First-principles data

According to r²SCAN, CuIn3Pd2 (P4/mmm) has a density of states N(E) averaged over approximately EF ± 0.2 eV of 0.310 states/eV per atom, a directionally averaged bare plasma frequency of 6.709 eV, a Drude plasma frequency for light polarized in the basal plane of 7.202 eV, an unscreened plasma frequency along c of 5.593 eV, a directionally averaged resistivity–mean free path product of 11.60 10⁻¹⁶ Ω m² and a resistivity–mean free path product in the basal plane of 10.36 10⁻¹⁶ Ω m².

At the r²SCAN+D3(BJ) level, h-gallium telluride (+1.2% uniaxial strain parallel to [1-100]) shows a unit cell dimension a of 4.102 Å, a c-axis length of 16.96 Å, a mass density of 5.340 g/cm3, a mean nearest-neighbor separation of 2.546 Å, a d_min(Te–first shell) of 2.666 Å and a longest Te bond length in the first coordination shell of 2.675 Å. Experiment gives unstrained GaTe (hexagonal, layered, P63/mmc) a = 4.02, c = 16.71 Å. Experiment gives unstrained GaTe (monoclinic, C2/m) a density of 5.44 g/cm³.

At the mBEEF level, Br2OSn2 (C2/m) shows an electron effective mass of 0.55 m₀.

At the HISS+SOC level, Al4AsNP2 (Pmm2) (-1% uniaxial strain parallel to [001]) shows a calculated Eg (direct) of 1.936 eV.